First-principles data

Within AM05, VNbO4 [C2/m] is found to have a DOS near EF (about ±0.4 eV) of 0.490 states/eV per atom, a spin polarization near EF of 97.59 % and a largest local magnetic moment (spin contribution) of 1.735 μ_B.
Within HISS, a neutral Ag-on-Al antisite defect in Ag2AlTe3 [Cc] (supercell of 36 atoms) is found to have a DOS near EF (about ±0.4 eV) of 0.436 states/eV per atom.
Mn4AlSnC2 [P-6m2] was studied in r2SCAN (remark: not the ground state), where its DOS near EF (about ±0.4 eV) equals 0.494 states/eV per atom, its spin polarization near EF equals -35.17 % and its largest local magnetic moment (spin contribution) equals 2.716 μ_B.
A neutral Mo-on-Nb antisite defect in Nb2MoCu [P4/mmm] (supercell of 32 atoms) was studied in v2-sregTM, where its DOS near EF (about ±0.4 eV) equals 0.758 states/eV per atom.